Simulation summary

dipolar dissociation (DD) channel e⁻ + C2HCl3 → Cl⁻ + [CHClCCl]⁺ + e⁻ (gas phase), parent molecule: trichloroethylene | PBE0-D3(BJ)//ωB97X-D3(BJ) (remark: not checked against measurements) | thermodynamic threshold energy at 0 K: 8.96 eV
dissociative ionization of gaseous SiFBr2I into SiFBr2 + I⁺ + 2 e⁻ by electron impact | CCSD(T)//ωB97X-D3(BJ) (remark: not checked against measurements) | thermodynamic threshold energy at 0 K: 13.33 eV
dissociation of an isolated FeO(OH)2 molecule into Fe(OH)2 and O⁻ upon capture of a free electron | PBE0-D3(BJ)//ωB97X-D3(BJ) (remark: not checked against measurements; the double hybrid and the other functionals disagree) | thermodynamic threshold energy at 0 K: 1.39 eV
gas-phase electron-impact dissociative ionization e + SOF4 → SOF3⁺ + F + 2e | B2GP-PLYP-D3(BJ)//ωB97X-D3(BJ) (remark: not checked against measurements) | thermodynamic threshold energy at 0 K: 12.26 eV
gas-phase ion-pair formation e⁻ + SH(NMe2) → SH⁻ + NMe2⁺ + e⁻ | r2SCAN-D4//ωB97X-D3(BJ) (remark: not checked against measurements; a ground state's spin is unsure; the ion is taken intact, though it has a lower isomer) | thermodynamic threshold energy at 0 K: 8.67 eV
ionizing electron–HfF(NH2) collision producing HfF + NH2⁺ + 2e in the gas phase | CCSD(T)//ωB97X-D3(BJ) (remark: not checked against measurements; the spin-orbit correction may lower a closed shell slightly too much) | thermodynamic threshold energy at 0 K: 15.57 eV
gas-phase dissociative electron attachment e⁻ + SiMe3(NH2) → SiMe2(NH2)⁻ + CH3 | B2GP-PLYP-D3(BJ)//ωB97X-D3(BJ) (remark: not checked against measurements) | thermodynamic threshold energy at 0 K: 3.12 eV
gas-phase dissociative ionization e⁻ + GeMe(OH)3 → Ge(OH)3 + CH3⁺ + 2 e⁻ | B2GP-PLYP-D3(BJ)//ωB97X-D3(BJ) (remark: not checked against measurements) | thermodynamic threshold energy at 0 K: 13.23 eV
the gas-phase dissociative electron attachment e⁻ + InMe(OSiH3) → InMe⁻ + SiH3O | PBE0-D3(BJ)//ωB97X-D3(BJ) (remark: not checked against measurements) | thermodynamic threshold energy at 0 K: 2.47 eV
gas-phase electron-impact dissociative ionization e + BF(OH) → BF⁺ + OH + 2e | B2GP-PLYP-D3(BJ)//ωB97X-D3(BJ) (remark: not checked against measurements) | thermodynamic threshold energy at 0 K: 14.98 eV
the gas-phase dissociative ionization e⁻ + BH(OH) → BH + OH⁺ + 2 e⁻ | PBE0-D3(BJ)//ωB97X-D3(BJ) (remark: not checked against measurements) | thermodynamic threshold energy at 0 K: 18.78 eV
dipolar dissociation (DD) channel e⁻ + (CH2SiH3)2 → H⁻ + [SiH3CHCH2SiH3]⁺ + e⁻ (gas phase), parent molecule: 1,4-disilabutane | B2GP-PLYP-D3(BJ)//ωB97X-D3(BJ) (remark: not checked against measurements) | thermodynamic threshold energy at 0 K: 10.36 eV